Relaxed structures from a DFT study of the reaction O-H* + InMe3 → O-InMe2* + CH4 (first ligand exchange) on hydroxylated monoclinic ZrO2(-111), with 2.3 terminal OH, 2.3 bridging OH and 2.3 H2O per nm²

They can include metastable forms and reference structures, such as a clean host or a free molecule. Learned potentials proposed many of the starting structures, and made any amorphous part.

A slab (C3H33InO84Zr36), relaxed in r2SCAN+rVV10 with the first 54 atoms held:
157
Lattice="11.9703 0 0 -4.9808 11.1149 0 0 0 27.5" pbc="T T F"
H 5.86 0.413 6.001
H 0.212 4.119 6
H 6.529 7.819 6
H 2.756 1.686 6.136
H 9.077 5.382 6.142
H 3.428 9.094 6.138
O 3.111 2.58 6.241
H 2.304 3.185 6.204
O -2.541 6.278 6.242
H 8.622 6.88 6.203
O 3.781 9.988 6.242
H 2.974 10.592 6.203
O 6.649 0.411 6.551
O 0.999 4.117 6.552
O 7.317 7.815 6.551
H 7.423 2.475 6.791
H 1.771 6.178 6.792
H -3.879 9.885 6.791
O 7.936 3.178 7.227
O 2.284 6.882 7.227
O -3.366 10.587 7.227
O 10.723 0.509 7.805
O 5.073 4.215 7.805
O -0.578 7.92 7.805
O 4.259 0.51 7.94
O -1.391 4.214 7.941
O 4.928 7.92 7.941
Zr 9.599 2.321 8.351
Zr 3.822 2.596 8.441
Zr 3.948 6.026 8.35
Zr -1.828 6.301 8.441
Zr -1.702 9.731 8.35
Zr 4.492 10.006 8.441
O 8.315 0.715 8.514
O 2.665 4.42 8.515
O -2.986 8.125 8.513
Zr 6.312 0.16 8.611
O 1.773 2 8.565
Zr 0.662 3.865 8.612
O 8.094 5.705 8.568
Zr 6.982 7.569 8.611
O 2.442 9.41 8.565
Zr 0.514 0.441 8.912
Zr 6.833 4.146 8.912
Zr 1.183 7.851 8.911
O 5.869 2.146 9.228
O 0.219 5.851 9.228
O 6.539 9.556 9.228
O -0.573 2.288 9.497
O 5.747 5.994 9.497
O 0.096 9.698 9.497
O 8.567 3.174 9.825
O 2.917 6.88 9.825
O -2.733 10.584 9.825
O 3.781 2.914 10.486
O -1.872 6.616 10.497
O 4.452 10.329 10.49
O 6.681 0.201 10.877
O 1.027 3.923 10.883
O 7.353 7.614 10.881
O 6.54 4.044 11.049
O 0.215 0.336 11.053
O 0.891 7.747 11.05
Zr 5.524 2.043 11.395
Zr -0.142 5.755 11.401
Zr 6.192 9.455 11.398
O 4.245 0.46 11.613
O -1.411 4.16 11.614
O 4.912 7.863 11.584
Zr -0.257 2.358 11.68
Zr 6.063 6.059 11.655
Zr 0.409 9.764 11.664
Zr 8.592 3.56 11.849
Zr 2.947 7.283 11.835
Zr -2.714 10.978 11.837
O 9.753 1.728 11.894
O 4.094 5.448 11.877
O -1.558 9.148 11.863
Zr 8.472 0.141 12.078
Zr 2.824 3.852 12.064
Zr -2.825 7.563 12.092
O 1.789 1.876 12.418
O 8.103 5.571 12.438
O 2.449 9.282 12.438
O 7.316 2.001 12.603
O 1.664 5.719 12.633
O -3.984 9.411 12.61
O 4.55 2.963 12.978
O -1.091 6.662 13.003
O 5.186 10.295 13
O -0.211 2.819 13.701
O 6.102 6.53 13.682
O 0.441 10.18 13.69
O 8.944 3.641 14.009
O 3.294 7.358 13.979
O -2.346 11.059 13.976
O 8.12 0.063 14.246
O 2.476 3.767 14.227
O -3.191 7.485 14.253
O 0.189 0.208 14.617
Zr 1.515 1.754 14.559
Zr 7.835 5.478 14.564
Zr 2.185 9.192 14.579
O 6.548 3.918 14.78
Zr 2.036 5.763 14.789
Zr -3.604 9.499 14.84
Zr 7.684 2.055 14.851
O 0.928 7.618 14.869
O 5.686 1.493 15.024
Zr 4.521 3.321 15.016
Zr 5.208 10.746 15.035
O 0.083 5.182 15.125
Zr -1.12 7.041 15.066
Zr -1.261 3.604 15.226
Zr 5.061 7.319 15.176
O 6.421 8.902 15.22
Zr -0.602 11.019 15.18
O 9.734 1.69 15.498
O 4.015 5.432 15.539
O -1.551 9.08 15.49
O 3.278 1.729 15.676
O -2.392 5.438 15.662
O 3.941 9.111 15.692
O 0.411 2.545 16.242
O 6.634 6.265 16.283
O 1.068 10.122 16.282
O -3.564 10.314 16.775
H 1.59 10.788 16.754
O 7.415 2.02 16.927
H 0.926 2.972 16.934
H 7.137 6.756 16.948
O 1.742 5.865 17.043
H 11.062 0.872 17.203
H 6.106 2.921 17.249
O 5.285 3.506 17.181
H 5.629 4.414 17.174
H 0.869 6.369 17.238
O -0.503 7.085 17.227
H 6.952 10.691 17.164
O 5.988 11.022 17.161
H -0.286 8.016 17.372
H -2.985 9.909 17.426
H 8.209 2.02 17.468
H -0.734 4.274 17.511
H 9.453 3.961 17.667
H 2.428 6.122 17.664
H 8.445 7.754 17.766
C -1.583 4.163 18.194
C 8.464 7.333 18.777
H -1.354 3.359 18.893
H 7.596 6.685 18.92
In -1.639 6.219 18.996
H -3.597 8.167 19.475
H 0.736 6.106 20.387
C -0.166 6.706 20.522
H 0.109 7.761 20.468
H -0.549 6.512 21.525

A slab (C3H33InO84Zr36), relaxed in r2SCAN+rVV10 with the first 54 atoms held:
157
Lattice="11.9703 0 0 -4.9808 11.1149 0 0 0 27.5" pbc="T T F"
H 5.86 0.413 6.001
H 0.212 4.119 6
H 6.529 7.819 6
H 2.756 1.686 6.136
H 9.077 5.382 6.142
H 3.428 9.094 6.138
O 3.111 2.58 6.241
H 2.304 3.185 6.204
O -2.541 6.278 6.242
H 8.622 6.88 6.203
O 3.781 9.988 6.242
H 2.974 10.592 6.203
O 6.649 0.411 6.551
O 0.999 4.117 6.552
O 7.317 7.815 6.551
H 7.423 2.475 6.791
H 1.771 6.178 6.792
H -3.879 9.885 6.791
O 7.936 3.178 7.227
O 2.284 6.882 7.227
O -3.366 10.587 7.227
O 10.723 0.509 7.805
O 5.073 4.215 7.805
O -0.578 7.92 7.805
O 4.259 0.51 7.94
O -1.391 4.214 7.941
O 4.928 7.92 7.941
Zr 9.599 2.321 8.351
Zr 3.822 2.596 8.441
Zr 3.948 6.026 8.35
Zr -1.828 6.301 8.441
Zr -1.702 9.731 8.35
Zr 4.492 10.006 8.441
O 8.315 0.715 8.514
O 2.665 4.42 8.515
O -2.986 8.125 8.513
Zr 6.312 0.16 8.611
O 1.773 2 8.565
Zr 0.662 3.865 8.612
O 8.094 5.705 8.568
Zr 6.982 7.569 8.611
O 2.442 9.41 8.565
Zr 0.514 0.441 8.912
Zr 6.833 4.146 8.912
Zr 1.183 7.851 8.911
O 5.869 2.146 9.228
O 0.219 5.851 9.228
O 6.539 9.556 9.228
O -0.573 2.288 9.497
O 5.747 5.994 9.497
O 0.096 9.698 9.497
O 8.567 3.174 9.825
O 2.917 6.88 9.825
O -2.733 10.584 9.825
O 3.773 2.897 10.493
O -1.873 6.608 10.494
O 4.443 10.31 10.493
O 6.676 0.2 10.875
O 1.028 3.915 10.885
O 7.347 7.608 10.883
O 0.219 0.337 11.048
O 6.539 4.04 11.048
O 0.893 7.742 11.052
Zr 5.52 2.041 11.399
Zr -0.142 5.751 11.405
Zr 6.19 9.456 11.4
O 4.246 0.457 11.642
O -1.409 4.159 11.623
O 4.918 7.87 11.646
Zr -0.26 2.355 11.668
Zr 6.063 6.051 11.66
Zr 0.415 9.756 11.66
Zr 8.59 3.556 11.849
O 4.08 5.443 11.842
Zr 2.943 7.273 11.839
Zr -2.712 10.969 11.842
O 9.742 1.738 11.856
O -1.557 9.14 11.858
Zr 8.47 0.152 12.077
Zr 2.824 3.848 12.074
Zr -2.823 7.553 12.085
O 1.779 1.861 12.437
O 8.104 5.564 12.445
O 2.46 9.276 12.442
O 7.311 1.998 12.608
O 1.664 5.708 12.64
O -3.989 9.412 12.608
O 4.562 2.988 12.986
O -1.094 6.646 13.001
O 5.238 10.413 12.983
O -0.228 2.776 13.697
O 6.056 6.399 13.69
O 0.432 10.149 13.68
O 8.927 3.612 14.01
O 3.278 7.338 13.995
O -2.398 11.033 13.992
O 8.114 0.044 14.235
O 2.458 3.747 14.238
O -3.184 7.467 14.234
Zr 1.507 1.758 14.58
Zr 7.824 5.462 14.577
Zr 2.17 9.176 14.588
Zr 2.03 5.75 14.805
O 0.891 7.614 14.814
Zr 7.682 2.031 14.868
O 6.566 3.901 14.913
O 6.328 8.861 14.922
Zr -3.631 9.436 14.854
O 0.247 0.173 14.963
O 5.678 1.476 14.982
Zr 4.518 3.302 15.034
Zr 5.193 10.72 15.026
Zr -1.128 7.033 15.073
Zr -1.27 3.584 15.217
O 0.097 5.164 15.16
Zr 5.047 7.291 15.167
Zr -0.601 11.005 15.155
O 9.731 1.665 15.511
O 4.024 5.363 15.544
O -1.591 9.117 15.54
O -2.379 5.418 15.637
O 3.268 1.684 15.681
O 3.93 9.112 15.71
O 0.392 2.608 16.262
O 6.716 6.43 16.274
O 1.067 10.138 16.264
H 7.234 7.143 16.693
H 1.582 10.831 16.711
H 0.105 1.878 16.826
O 7.366 1.826 16.933
O -4.006 9.119 16.913
O 1.924 6.393 16.972
O 5.229 3.314 17.232
H 0.964 6.671 17.175
O -0.551 7.08 17.208
H 6.725 9.987 17.249
O 5.882 10.57 17.247
H 6.055 2.73 17.263
H 5.555 4.215 17.367
H -0.519 8.021 17.428
H 8.157 1.934 17.473
H -3.262 9.107 17.523
H -1.183 3.554 17.71
H 9.068 4.138 17.681
H 2.238 5.84 17.695
H 5.24 10.123 17.808
C 9.968 4.007 18.283
H 9.759 3.303 19.093
In -1.272 5.937 19.054
H 8.352 7.394 19.07
H 1.261 4.921 19.508
H -2.289 8.438 19.622
C -2.721 7.435 19.691
H 1.298 6.675 19.829
C 0.717 5.758 19.956
H -3.023 7.285 20.728
H 0.653 5.559 21.028

A slab (C3H33InO84Zr36), relaxed in r2SCAN+rVV10 with the first 54 atoms held:
157
Lattice="11.9703 0 0 -4.9808 11.1149 0 0 0 27.5" pbc="T T F"
H 5.86 0.413 6.001
H 0.212 4.119 6
H 6.529 7.819 6
H 2.756 1.686 6.136
H 9.077 5.382 6.142
H 3.428 9.094 6.138
O 3.111 2.58 6.241
H 2.304 3.185 6.204
O -2.541 6.278 6.242
H 8.622 6.88 6.203
O 3.781 9.988 6.242
H 2.974 10.592 6.203
O 6.649 0.411 6.551
O 0.999 4.117 6.552
O 7.317 7.815 6.551
H 7.423 2.475 6.791
H 1.771 6.178 6.792
H -3.879 9.885 6.791
O 7.936 3.178 7.227
O 2.284 6.882 7.227
O -3.366 10.587 7.227
O 10.723 0.509 7.805
O 5.073 4.215 7.805
O -0.578 7.92 7.805
O 4.259 0.51 7.94
O -1.391 4.214 7.941
O 4.928 7.92 7.941
Zr 9.599 2.321 8.351
Zr 3.822 2.596 8.441
Zr 3.948 6.026 8.35
Zr -1.828 6.301 8.441
Zr -1.702 9.731 8.35
Zr 4.492 10.006 8.441
O 8.315 0.715 8.514
O 2.665 4.42 8.515
O -2.986 8.125 8.513
Zr 6.312 0.16 8.611
O 1.773 2 8.565
Zr 0.662 3.865 8.612
O 8.094 5.705 8.568
Zr 6.982 7.569 8.611
O 2.442 9.41 8.565
Zr 0.514 0.441 8.912
Zr 6.833 4.146 8.912
Zr 1.183 7.851 8.911
O 5.869 2.146 9.228
O 0.219 5.851 9.228
O 6.539 9.556 9.228
O -0.573 2.288 9.497
O 5.747 5.994 9.497
O 0.096 9.698 9.497
O 8.567 3.174 9.825
O 2.917 6.88 9.825
O -2.733 10.584 9.825
O 3.78 2.913 10.486
O -1.87 6.622 10.496
O 4.452 10.328 10.491
O 6.681 0.2 10.875
O 1.03 3.925 10.881
O 7.353 7.616 10.883
O 6.54 4.044 11.048
O 0.215 0.336 11.052
O 0.892 7.746 11.051
Zr 5.524 2.043 11.394
Zr -0.142 5.754 11.401
Zr 6.193 9.455 11.397
O 4.244 0.459 11.614
O -1.414 4.16 11.595
O 4.913 7.864 11.591
Zr -0.257 2.36 11.675
Zr 6.062 6.058 11.658
Zr 0.411 9.762 11.665
Zr 8.594 3.561 11.848
Zr 2.947 7.284 11.836
Zr -2.713 10.981 11.838
O 9.756 1.729 11.898
O 4.092 5.449 11.876
O -1.557 9.146 11.873
Zr 8.47 0.143 12.076
Zr 2.823 3.852 12.066
Zr -2.824 7.561 12.092
O 1.786 1.874 12.419
O 8.102 5.573 12.436
O 2.452 9.282 12.438
O 7.317 2 12.599
O 1.666 5.721 12.634
O -3.987 9.417 12.616
O 4.55 2.962 12.977
O -1.1 6.639 13.004
O 5.192 10.305 13
O -0.195 2.856 13.686
O 6.097 6.514 13.687
O 0.444 10.187 13.686
O 8.949 3.644 14.004
O 3.3 7.366 13.989
O -2.361 11.064 13.981
O 8.117 0.06 14.24
O 2.469 3.764 14.225
O -3.186 7.486 14.251
Zr 1.518 1.772 14.569
Zr 7.84 5.476 14.562
Zr 2.186 9.193 14.585
O 0.186 0.215 14.683
Zr 7.689 2.055 14.847
O 6.557 3.913 14.78
Zr 2.037 5.77 14.787
O 0.906 7.628 14.804
Zr -3.607 9.498 14.837
O 5.698 1.489 15.028
Zr 4.525 3.319 15.014
Zr 5.206 10.757 15.025
Zr -1.117 7.045 15.066
Zr -1.253 3.601 15.221
O 0.109 5.184 15.177
Zr 5.058 7.31 15.181
O 6.423 8.876 15.184
Zr -0.599 11.023 15.173
O 9.741 1.686 15.473
O 4.023 5.397 15.515
O -1.569 9.091 15.503
O 3.29 1.719 15.668
O -2.384 5.438 15.657
O 3.95 9.126 15.706
O 0.414 2.581 16.232
O 6.634 6.255 16.29
O 1.063 10.119 16.28
H 1.583 10.789 16.748
O -3.619 10.299 16.805
H 0.16 1.918 16.886
O 7.438 2.008 16.925
O 1.936 6.367 16.98
H 7.146 6.737 16.954
H 6.119 2.919 17.249
O 5.303 3.505 17.181
H 5.652 4.412 17.165
H 0.974 6.632 17.205
O -0.507 7.12 17.218
H 6.952 10.574 17.174
O 5.941 10.828 17.216
H 8.247 2.031 17.446
H -0.388 8.066 17.381
H -3.045 9.9 17.463
H 9.416 3.978 17.623
H -0.736 4.066 17.605
H 2.29 5.785 17.658
H 8.454 7.75 17.768
H 5.515 10.175 17.78
C -1.647 4.116 18.213
C 8.488 7.332 18.781
H 7.613 6.698 18.943
H 10.399 3.33 18.965
In -1.621 6.185 18.963
H -3.542 8.168 19.48
H 0.753 6.077 20.369
H 0.127 7.732 20.43
C -0.15 6.678 20.491
H -0.539 6.493 21.494

A slab (C3H33InO84Zr36), relaxed in r2SCAN+rVV10 with the first 54 atoms held:
157
Lattice="11.9703 0 0 -4.9808 11.1149 0 0 0 27.5" pbc="T T F"
H 5.86 0.413 6.001
H 0.212 4.119 6
H 6.529 7.819 6
H 2.756 1.686 6.136
H 9.077 5.382 6.142
H 3.428 9.094 6.138
O 3.111 2.58 6.241
H 2.304 3.185 6.204
O -2.541 6.278 6.242
H 8.622 6.88 6.203
O 3.781 9.988 6.242
H 2.974 10.592 6.203
O 6.649 0.411 6.551
O 0.999 4.117 6.552
O 7.317 7.815 6.551
H 7.423 2.475 6.791
H 1.771 6.178 6.792
H -3.879 9.885 6.791
O 7.936 3.178 7.227
O 2.284 6.882 7.227
O -3.366 10.587 7.227
O 10.723 0.509 7.805
O 5.073 4.215 7.805
O -0.578 7.92 7.805
O 4.259 0.51 7.94
O -1.391 4.214 7.941
O 4.928 7.92 7.941
Zr 9.599 2.321 8.351
Zr 3.822 2.596 8.441
Zr 3.948 6.026 8.35
Zr -1.828 6.301 8.441
Zr -1.702 9.731 8.35
Zr 4.492 10.006 8.441
O 8.315 0.715 8.514
O 2.665 4.42 8.515
O -2.986 8.125 8.513
Zr 6.312 0.16 8.612
O 1.773 2 8.566
Zr 0.662 3.864 8.612
O 8.094 5.704 8.568
Zr 6.982 7.569 8.612
O 2.442 9.41 8.565
Zr 0.514 0.441 8.912
Zr 6.834 4.146 8.912
Zr 1.183 7.85 8.912
O 5.869 2.146 9.228
O 0.219 5.851 9.228
O 6.539 9.556 9.228
O -0.573 2.288 9.497
O 5.747 5.994 9.497
O 0.096 9.698 9.497
O 8.567 3.174 9.825
O 2.917 6.88 9.825
O -2.733 10.584 9.825
O 3.772 2.893 10.492
O -1.877 6.601 10.497
O 4.441 10.306 10.491
O 6.674 0.199 10.876
O 1.024 3.912 10.887
O 7.347 7.605 10.882
O 0.219 0.336 11.049
O 6.54 4.039 11.048
O 0.893 7.742 11.05
Zr 5.52 2.04 11.4
Zr -0.145 5.752 11.407
Zr 6.191 9.455 11.399
O -1.406 4.16 11.648
O 4.918 7.868 11.645
O 4.249 0.457 11.655
Zr -0.26 2.351 11.673
Zr 6.064 6.05 11.658
Zr 0.413 9.755 11.661
O 9.738 1.735 11.848
Zr 8.589 3.554 11.85
O 4.08 5.442 11.837
Zr 2.945 7.273 11.836
O -1.561 9.142 11.842
Zr -2.713 10.964 11.844
Zr 8.471 0.148 12.075
Zr 2.825 3.847 12.069
Zr -2.823 7.557 12.09
O 1.783 1.86 12.439
O 8.105 5.563 12.449
O 2.455 9.273 12.444
O 7.31 1.997 12.609
O 1.662 5.707 12.634
O -3.988 9.407 12.607
O 4.566 2.998 12.983
O -1.078 6.685 13.001
O 5.229 10.404 12.979
O -0.248 2.729 13.709
O 6.054 6.398 13.688
O 0.419 10.111 13.69
O 8.918 3.606 14.013
O 3.267 7.325 13.985
O -2.384 11.022 13.996
O 8.109 0.04 14.235
O 2.468 3.746 14.233
O -3.188 7.462 14.24
Zr 1.503 1.741 14.575
Zr 7.819 5.46 14.579
Zr 2.168 9.169 14.591
Zr 2.025 5.739 14.795
O 0.241 0.177 14.896
Zr 7.674 2.025 14.866
O 6.559 3.9 14.924
O 0.924 7.594 14.939
O 6.327 8.872 14.946
Zr -3.631 9.435 14.866
O 5.663 1.476 14.959
Zr 4.514 3.299 15.032
Zr 5.18 10.712 15.027
O 0.058 5.158 15.06
Zr -1.131 7.021 15.082
Zr -1.279 3.576 15.218
Zr 5.046 7.293 15.163
Zr -0.602 10.993 15.166
O 9.727 1.659 15.522
O -1.581 9.101 15.547
O -2.385 5.408 15.646
O 4.008 5.393 15.57
O 3.26 1.69 15.69
O 3.925 9.092 15.694
O 0.427 2.636 16.269
O 6.715 6.43 16.27
O 1.08 10.152 16.266
H 7.224 7.141 16.701
H 1.596 10.849 16.707
H 0.95 3.229 16.822
O 7.337 1.789 16.923
O -3.996 9.169 16.914
O 1.676 5.69 17.034
O 5.217 3.303 17.233
H 0.806 6.19 17.232
O -0.569 6.944 17.229
O 5.877 10.71 17.225
H 6.035 2.707 17.263
H 6.685 10.106 17.268
H 11.198 0.49 17.363
H 5.558 4.198 17.371
H 8.12 1.862 17.479
H -0.349 7.854 17.469
H -3.252 9.117 17.52
H 9.032 4.057 17.65
H -1.235 3.454 17.739
H 2.328 5.883 17.714
C 9.912 3.936 18.283
H 8.154 7.292 18.955
H 9.667 3.241 19.092
In -1.424 5.89 19.083
C -2.954 7.341 19.622
H -2.546 8.355 19.595
H 1.108 5.01 19.813
H 1.057 6.783 19.934
C 0.5 5.862 20.129
H 8.663 7.165 20.639
H 0.366 5.789 21.209

A slab (C2H29InO84Zr36), relaxed in r2SCAN+rVV10 with the first 54 atoms held:
152
Lattice="11.9703 0 0 -4.9808 11.1149 0 0 0 27.5" pbc="T T F"
H 5.86 0.413 6.001
H 0.212 4.119 6
H 6.529 7.819 6
H 2.756 1.686 6.136
H 9.077 5.382 6.142
H 3.428 9.094 6.138
O 3.111 2.58 6.241
H 2.304 3.185 6.204
O -2.541 6.278 6.242
H 8.622 6.88 6.203
O 3.781 9.988 6.242
H 2.974 10.592 6.203
O 6.649 0.411 6.551
O 0.999 4.117 6.552
O 7.317 7.815 6.551
H 7.423 2.475 6.791
H 1.771 6.178 6.792
H -3.879 9.885 6.791
O 7.936 3.178 7.227
O 2.284 6.882 7.227
O -3.366 10.587 7.227
O 10.723 0.509 7.805
O 5.073 4.215 7.805
O -0.578 7.92 7.805
O 4.259 0.51 7.94
O -1.391 4.214 7.941
O 4.928 7.92 7.941
Zr 9.599 2.321 8.351
Zr 3.822 2.596 8.441
Zr 3.948 6.026 8.35
Zr -1.828 6.301 8.441
Zr -1.702 9.731 8.35
Zr 4.492 10.006 8.441
O 8.315 0.715 8.514
O 2.665 4.42 8.515
O -2.986 8.125 8.513
Zr 6.312 0.16 8.611
O 1.773 2 8.565
Zr 0.662 3.865 8.612
O 8.094 5.705 8.568
Zr 6.982 7.569 8.611
O 2.442 9.41 8.565
Zr 0.514 0.441 8.912
Zr 6.833 4.146 8.912
Zr 1.183 7.851 8.911
O 5.869 2.146 9.228
O 0.219 5.851 9.228
O 6.539 9.556 9.228
O -0.573 2.288 9.497
O 5.747 5.994 9.497
O 0.096 9.698 9.497
O 8.567 3.174 9.825
O 2.917 6.88 9.825
O -2.733 10.584 9.825
O 3.772 2.895 10.491
O -1.877 6.606 10.498
O 4.441 10.305 10.494
O 6.676 0.196 10.877
O 1.023 3.914 10.881
O 7.347 7.607 10.884
O 0.218 0.333 11.048
O 6.541 4.04 11.048
O 0.894 7.743 11.051
Zr 5.519 2.041 11.398
Zr -0.144 5.754 11.412
Zr 6.189 9.452 11.4
O -1.408 4.162 11.643
O 4.251 0.458 11.657
Zr -0.259 2.35 11.657
Zr 6.065 6.052 11.659
O 4.916 7.868 11.653
Zr 0.416 9.754 11.661
O 9.738 1.733 11.847
Zr 8.588 3.554 11.848
O 4.081 5.443 11.84
Zr 2.94 7.265 11.847
O -1.561 9.145 11.844
Zr -2.712 10.967 11.841
Zr 8.471 0.146 12.08
Zr 2.82 3.855 12.07
Zr -2.817 7.554 12.094
O 1.782 1.866 12.429
O 8.107 5.563 12.451
O 2.458 9.269 12.454
O 7.308 1.995 12.61
O 1.653 5.704 12.64
O -3.987 9.405 12.611
O 4.566 3.001 12.98
O -1.077 6.691 13.006
O 5.233 10.405 12.985
O -0.246 2.735 13.688
O 6.064 6.409 13.687
O 0.428 10.106 13.69
O 8.917 3.601 14.004
O 3.252 7.318 14.003
O -2.391 11.041 13.985
O 8.118 0.046 14.245
O 2.469 3.749 14.228
O -3.185 7.454 14.255
Zr 1.505 1.752 14.57
Zr 7.82 5.459 14.585
Zr 2.164 9.16 14.602
O 0.24 0.189 14.905
Zr 7.673 2.028 14.867
O 6.562 3.9 14.924
Zr 2.006 5.726 14.852
Zr -3.631 9.446 14.854
O 5.668 1.482 14.954
Zr 4.516 3.302 15.022
O 0.928 7.585 15.008
O 6.329 8.881 14.96
Zr 5.183 10.709 15.031
O 0.024 5.177 15.07
Zr -1.15 7.016 15.105
Zr -1.274 3.563 15.187
Zr 5.045 7.291 15.161
Zr -0.607 11.001 15.151
O -1.586 9.133 15.508
O 9.727 1.676 15.56
O 4.055 5.394 15.557
O 3.264 1.695 15.687
O -2.402 5.377 15.685
O 3.927 9.099 15.699
O 0.432 2.671 16.247
O 6.715 6.435 16.272
O 1.066 10.159 16.272
H 0.978 3.363 16.663
H 7.232 7.147 16.692
H 1.578 10.866 16.703
O 7.329 1.789 16.929
O -3.959 9.157 16.913
O 1.811 5.176 16.966
O 5.225 3.345 17.238
O -0.754 7.17 17.241
O 5.908 10.722 17.236
H 11.247 0.501 17.332
H 6.023 2.728 17.278
H 5.604 4.233 17.31
H 2.701 5.139 17.337
H -0.368 8.051 17.335
H 6.71 10.115 17.276
H -3.16 9.108 17.448
H 8.117 1.795 17.481
H -1.925 4.342 17.862
H -0.693 3.176 18.456
In 0.295 5.761 18.465
C -1.143 4.156 18.605
H 1.935 7.799 19.135
H -1.622 4.175 19.585
C 1.544 6.972 19.73
H 2.384 6.394 20.117
H 0.989 7.379 20.575

A slab (C2H29InO84Zr36), relaxed in r2SCAN+rVV10 with the first 54 atoms held:
152
Lattice="11.9703 0 0 -4.9808 11.1149 0 0 0 27.5" pbc="T T F"
H 5.86 0.413 6.001
H 0.212 4.119 6
H 6.529 7.819 6
H 2.756 1.686 6.136
H 9.077 5.382 6.142
H 3.428 9.094 6.138
O 3.111 2.58 6.241
H 2.304 3.185 6.204
O -2.541 6.278 6.242
H 8.622 6.88 6.203
O 3.781 9.988 6.242
H 2.974 10.592 6.203
O 6.649 0.411 6.551
O 0.999 4.117 6.552
O 7.317 7.815 6.551
H 7.423 2.475 6.791
H 1.771 6.178 6.792
H -3.879 9.885 6.791
O 7.936 3.178 7.227
O 2.284 6.882 7.227
O -3.366 10.587 7.227
O 10.723 0.509 7.805
O 5.073 4.215 7.805
O -0.578 7.92 7.805
O 4.259 0.51 7.94
O -1.391 4.214 7.941
O 4.928 7.92 7.941
Zr 9.599 2.321 8.351
Zr 3.822 2.596 8.441
Zr 3.948 6.026 8.35
Zr -1.828 6.301 8.441
Zr -1.702 9.731 8.35
Zr 4.492 10.006 8.441
O 8.315 0.715 8.514
O 2.665 4.42 8.515
O -2.986 8.125 8.513
Zr 6.312 0.16 8.611
O 1.773 2 8.565
Zr 0.662 3.865 8.612
O 8.094 5.705 8.568
Zr 6.982 7.569 8.611
O 2.442 9.41 8.565
Zr 0.514 0.441 8.912
Zr 6.833 4.146 8.912
Zr 1.183 7.851 8.911
O 5.869 2.146 9.228
O 0.219 5.851 9.228
O 6.539 9.556 9.228
O -0.573 2.288 9.497
O 5.747 5.994 9.497
O 0.096 9.698 9.497
O 8.567 3.174 9.825
O 2.917 6.88 9.825
O -2.733 10.584 9.825
O 3.77 2.889 10.494
O -1.88 6.599 10.499
O 4.44 10.301 10.493
O 6.674 0.197 10.877
O 1.022 3.913 10.881
O 7.346 7.605 10.886
O 0.218 0.332 11.047
O 6.541 4.039 11.049
O 0.893 7.741 11.05
Zr 5.518 2.041 11.4
Zr -0.144 5.753 11.411
Zr 6.187 9.451 11.4
O 4.252 0.458 11.669
Zr -0.26 2.349 11.658
O -1.407 4.161 11.653
Zr 6.066 6.049 11.661
O 4.919 7.868 11.663
Zr 0.416 9.75 11.657
O 9.735 1.735 11.842
Zr 8.587 3.556 11.849
O 4.078 5.442 11.831
Zr 2.94 7.263 11.847
O -1.564 9.143 11.838
Zr -2.713 10.966 11.839
Zr 8.471 0.146 12.078
Zr 2.819 3.854 12.073
Zr -2.818 7.55 12.095
O 1.779 1.864 12.431
O 2.46 9.268 12.45
O 8.104 5.56 12.461
O 7.309 1.997 12.612
O 1.653 5.701 12.64
O -3.987 9.406 12.612
O 4.573 3.016 12.984
O -1.074 6.693 13.006
O 5.237 10.417 12.98
O -0.254 2.722 13.692
O 6.049 6.377 13.692
O 0.421 10.074 13.685
O 8.898 3.596 14.012
O 3.248 7.318 14
O -2.398 11.043 13.983
O 8.118 0.038 14.24
O 2.464 3.74 14.228
O -3.188 7.449 14.251
Zr 1.503 1.751 14.573
Zr 7.808 5.458 14.607
Zr 2.164 9.151 14.6
Zr 2.005 5.722 14.847
Zr -3.638 9.442 14.847
O 0.24 0.187 14.927
O 5.662 1.464 14.903
Zr 7.664 2.018 14.867
O 6.318 8.883 14.928
Zr 4.528 3.314 15.028
O 6.559 3.886 15.013
O 0.927 7.579 15.016
Zr 5.178 10.703 15.028
O 0.021 5.17 15.07
Zr -1.153 7.012 15.103
Zr -0.608 10.992 15.13
Zr -1.282 3.559 15.186
Zr 5.046 7.284 15.168
O 4.045 5.389 15.541
O -1.596 9.131 15.506
O 9.716 1.674 15.568
O 3.259 1.691 15.706
O -2.401 5.377 15.685
O 3.926 9.093 15.7
O 6.739 6.486 16.247
O 0.428 2.675 16.251
O 1.058 10.163 16.267
H 0.969 3.379 16.653
H 7.247 7.212 16.658
H 1.578 10.879 16.678
O 7.3 1.696 16.924
O -3.985 9.1 16.902
O 1.822 5.174 16.967
O -0.754 7.177 17.239
O 5.897 10.694 17.24
H 11.249 0.467 17.336
H 5.997 2.573 17.271
O 5.101 3.048 17.266
H 2.72 5.171 17.324
H -0.362 8.057 17.322
H 6.689 10.076 17.274
H -3.187 9.037 17.437
H 8.082 1.726 17.483
H 4.472 2.409 17.62
H -1.911 4.35 17.883
H -0.674 3.19 18.474
In 0.309 5.776 18.461
C -1.124 4.171 18.622
H 1.906 7.854 19.121
H -1.597 4.195 19.604
C 1.563 7.001 19.709
H 2.435 6.442 20.051
H 1.027 7.37 20.583
